Simulation summary

We ran MACE-MPA-0 (machine-learned potential) on TaS<sub>2</sub> (#205) (remark: doubtful: it includes the strain energy of another functional's geometry) and found that its structural energy difference relative to the P-6m2 form is 468.4 meV atom⁻¹.
We ran HSE06 on BaAuSn (#194) (remark: doubtful: it includes the strain energy of another functional's geometry) and found that its structural energy difference relative to the P-6m2 form is 27.79 meV atom⁻¹.